Simulation summary

HISS predicts that oxygen vacancy in amorphous indium–aluminum–zinc oxide (In:Al:Zn atomic ratio 3:1:2) (remark: a learned potential made the glass; leaves out levels buried in the valence band; some of its traps are shallow in r2SCAN, and may ionise in a larger cell) has a std. dev. over sites of the occupied defect KS level, charge 0 of 0.63 eV.
r²SCAN gives interstitial H in non-crystalline In-Sn oxide of metal ratio In:Sn = 1:1 (remark: a learned potential made the glass; not checked against measurements; leaves out levels buried in the valence band; some of its traps are shallow in r2SCAN, and may ionise in a larger cell) a standard deviation over sites of the occupied Kohn-Sham defect level, charge -1, hydroxyl beside two trapped electrons of 0.24 eV.